DFT results

Compound  Space group  System  Functional  Result  experiment
InBr2Cl  P1  -  r2SCAN+D3(BJ)  density ρ 4.311 g cm⁻³; mean NN distance 2.613 angstrom; unit-cell parameter a 6.590 angstrom; unit-cell parameter b 6.656 angstrom; lattice parameter c 7.339 angstrom; In-site bond length averaged over the 6 nearest neighbours 2.639 angstrom  -
Hg6S3Se2Te  R3m  -  r2SCAN  density ρ 7.643 g cm⁻³; mean NN distance 2.613 angstrom; unit-cell parameter a 4.324 angstrom; lattice parameter c 63.81 angstrom; Hg-site bond length averaged over the 4 nearest neighbours 2.655 angstrom  -
monoclinic Al3SbS4Se2  Cm  -  HSE06  density ρ 3.057 g cm⁻³; mean NN distance 2.314 angstrom; unit-cell parameter a 12.06 angstrom; unit-cell parameter b 6.885 angstrom; lattice parameter c 7.911 angstrom; cell angle beta (conventional cell) 126.0 deg  -
MgPb2SnSe3S  Pm  -  r2SCAN  density ρ 6.501 g cm⁻³; mean NN distance 2.801 angstrom; unit-cell parameter a 7.230 angstrom; unit-cell parameter b 4.186 angstrom; lattice parameter c 7.335 angstrom; cell angle beta (conventional cell) 108.0 deg  -
tetragonal Ba2ScLiO4  P4/mmm  -  r2SCAN  density ρ 4.770 g cm⁻³; mean NN distance 2.121 angstrom; unit-cell parameter a 4.122 angstrom; lattice parameter c 8.001 angstrom; Li-site bond length averaged over the 2 nearest neighbours 1.763 angstrom  -
CdZn5Te6  Pmm2  -  r2SCAN  density ρ 5.632 g cm⁻³; mean NN distance 2.662 angstrom; unit-cell parameter a 4.372 angstrom; unit-cell parameter b 13.15 angstrom; lattice parameter c 6.181 angstrom; Te-site bond length averaged over the 4 nearest neighbours 2.681 angstrom  -
tetragonal ZrRuCu2  P4/mmm  -  r2SCAN  density ρ 9.219 g cm⁻³; mean NN distance 2.629 angstrom; unit-cell parameter a 3.718 angstrom; lattice parameter c 4.161 angstrom; Cu-site bond length averaged over the 12 nearest neighbours 2.737 angstrom  -
ceria (ceric oxide)  Fm-3m  -0.75% [001] uniaxial strain  r2SCAN  density ρ 7.150 g cm⁻³; mean NN distance 2.350 angstrom; shortest Ce–X distance (X in the first shell) 2.350 angstrom; d_max from Ce to its first coordination shell 2.350 angstrom; average strain perpendicular to the loading direction 0.172 %  unstrained CeO2 (fluorite, Fm-3m): density = 7.215 g/cm³ (crystal density)
rhombohedral CaGa2B2O7  R32  -  HSE06  density ρ 3.137 g cm⁻³; mean NN distance 1.548 angstrom; unit-cell parameter a 4.855 angstrom; lattice parameter c 24.36 angstrom; Ca-site bond length averaged over the 6 nearest neighbours 2.382 angstrom  -
monoclinic CsRb5Cl2Br4  C2/m  -  HSE06  density ρ 3.157 g cm⁻³; mean NN distance 3.424 angstrom; unit-cell parameter a 8.488 angstrom; unit-cell parameter b 14.73 angstrom; lattice parameter c 8.485 angstrom; cell angle beta (conventional cell) 109.5 deg  -
monoclinic TaTiGe2Si2  C2  -  r2SCAN  density ρ 7.916 g cm⁻³; mean NN distance 2.575 angstrom; unit-cell parameter a 4.893 angstrom; unit-cell parameter b 8.485 angstrom; lattice parameter c 4.981 angstrom; cell angle beta (conventional cell) 119.2 deg  -
YAuO2  P63/mmc  -  r2SCAN  density ρ 7.999 g cm⁻³; mean NN distance 2.085 angstrom; unit-cell parameter a 3.556 angstrom; lattice parameter c 12.05 angstrom; Au-site bond length averaged over the 2 nearest neighbours 2.019 angstrom  -
LuTaO4  Cmc21  -  HSE06  density ρ 8.850 g cm⁻³; mean NN distance 1.991 angstrom; unit-cell parameter a 3.812 angstrom; unit-cell parameter b 15.40 angstrom; lattice parameter c 5.369 angstrom; Lu-site bond length averaged over the 9 nearest neighbours 2.581 angstrom  LuTaO4 (phase not stated): density = 9.75 g/cm³
tetragonal potassium metagallate  I-42d  -  r2SCAN  density ρ 3.861 g cm⁻³; mean NN distance 2.065 angstrom; unit-cell parameter a 5.660 angstrom; lattice parameter c 7.562 angstrom; K-site bond length averaged over the 4 nearest neighbours 2.699 angstrom  KGaO2 (Pbca): density = 3.78 g/cm³
monoclinic Cd2Si2Bi3Sb  C2  -  PBEsol  density ρ 6.662 g cm⁻³; mean NN distance 2.679 angstrom; unit-cell parameter a 13.83 angstrom; unit-cell parameter b 6.493 angstrom; lattice parameter c 6.437 angstrom; cell angle beta (conventional cell) 117.3 deg  -
rhombohedral MgPb4S5  R3m  -  r2SCAN  density ρ 5.299 g cm⁻³; mean NN distance 2.665 angstrom; unit-cell parameter a 4.076 angstrom; lattice parameter c 66.23 angstrom; Pb-site bond length averaged over the 4 nearest neighbours 2.885 angstrom  -
triclinic MgZn3Ge4As8  P1  -  HSE06  density ρ 4.947 g cm⁻³; mean NN distance 2.445 angstrom; unit-cell parameter a 6.627 angstrom; unit-cell parameter b 6.939 angstrom; lattice parameter c 8.105 angstrom; Ge-site bond length averaged over the 4 nearest neighbours 2.439 angstrom  -
triclinic Hf2TiSe3S3  P1  -  r2SCAN+D3(BJ)  density ρ 5.971 g cm⁻³; mean NN distance 2.508 angstrom; unit-cell parameter a 6.265 angstrom; unit-cell parameter b 6.273 angstrom; lattice parameter c 7.000 angstrom; average distance between Se and its 3 nearest neighbours 2.631 angstrom  -
rhombohedral SnCd4Se4Te  R3m  -  r2SCAN+rVV10  density ρ 6.922 g cm⁻³; mean NN distance 2.863 angstrom; unit-cell parameter a 4.094 angstrom; lattice parameter c 50.18 angstrom; Cd-site bond length averaged over the 6 nearest neighbours 2.870 angstrom  -
tetragonal ordered GaP0.6As0.4  I-4m2  -  r2SCAN  density ρ 4.633 g cm⁻³; mean NN distance 2.386 angstrom; unit-cell parameter a 3.914 angstrom; lattice parameter c 27.67 angstrom; Ga-site bond length averaged over the 4 nearest neighbours 2.397 angstrom  -
monoclinic ordered Mg0.5Hg0.5S  C2/m  -  PBEsol  density ρ 5.552 g cm⁻³; mean NN distance 2.395 angstrom; unit-cell parameter a 6.954 angstrom; unit-cell parameter b 3.767 angstrom; cell angle beta (conventional cell) 91.04 deg; S-site bond length averaged over the 4 nearest neighbours 2.534 angstrom  -
orthorhombic NbRu2  Immm  -  PBEsol  density ρ 11.05 g cm⁻³; mean NN distance 2.687 angstrom; unit-cell parameter a 2.768 angstrom; unit-cell parameter b 3.794 angstrom; lattice parameter c 8.444 angstrom; Ru-site bond length averaged over the 12 nearest neighbours 2.750 angstrom  -
triclinic Ag2Ga2SeSTe2  P1  -  HSE06  density ρ 5.561 g cm⁻³; mean NN distance 2.472 angstrom; unit-cell parameter a 6.115 angstrom; unit-cell parameter b 6.172 angstrom; lattice parameter c 7.047 angstrom; Ga-site bond length averaged over the 4 nearest neighbours 2.501 angstrom  -
cubic Na3AsSe4  I-43m  -  HSE06  density ρ 3.787 g cm⁻³; mean NN distance 2.586 angstrom; unit-cell parameter a 7.388 angstrom; As-site bond length averaged over the 4 nearest neighbours 2.324 angstrom  -